Computed values

cubic perovskite KFeF3 | WC | average DOS within approximately ±0.4 eV of the Fermi level 0.645 states/eV per atom | degree of spin polarisation around EF -99.98 % | largest local spin magnetic moment μ_spin 3.461 μ_B [observed: ordered moment 4.4 μB (perovskite, for Fe, neutron diffraction)]
Ba5V5O14 (P-3m1, trigonal), Y_Ba center (9-fold site), site fraction 1/5 | MS0 | average DOS within approximately ±0.4 eV of the Fermi level 0.291 states/eV per atom | degree of spin polarisation around EF 98.59 % | net spin magnetic moment per cell 8 μ_B | largest local spin magnetic moment μ_spin 2.261 μ_B
Hf5Ga2C3 (P-1, triclinic), neutral V_Hf center (site 3 of 3), periodic cell with 30 atoms | DFT (r2SCAN) | average DOS within approximately ±0.4 eV of the Fermi level 0.270 states/eV per atom
Zr2Ru3PdSi3 (Amm2, orthorhombic) | DFT (r2SCAN) | average DOS within approximately ±0.4 eV of the Fermi level 0.549 states/eV per atom
Cr3Au5 (Cmmm, orthorhombic), Cu_Cr center (8-fold site), 16.7% Cu doping | BLYP (remark: not the ground state) | average DOS within approximately ±0.4 eV of the Fermi level 0.664 states/eV per atom | degree of spin polarisation around EF 40.23 % | net spin magnetic moment per cell 20.45 μ_B | largest local spin magnetic moment μ_spin 3.726 μ_B
B1 CrN | DFT-PBEsol (remark: not the ground state) | average DOS within approximately ±0.4 eV of the Fermi level 1.009 states/eV per atom | degree of spin polarisation around EF 48.98 %
Ca5InSi2 (Fmmm, orthorhombic), neutral V_In center, periodic cell with 32 atoms | MS-B86bl | average DOS within approximately ±0.4 eV of the Fermi level 0.499 states/eV per atom
MgHf5Ir6 (C2/m), Ru substituting for Ir (next to 6 Hf, 4 Ir and 2 Mg), 1 in 12 | DFT (LDA) | average DOS within approximately ±0.4 eV of the Fermi level 0.587 states/eV per atom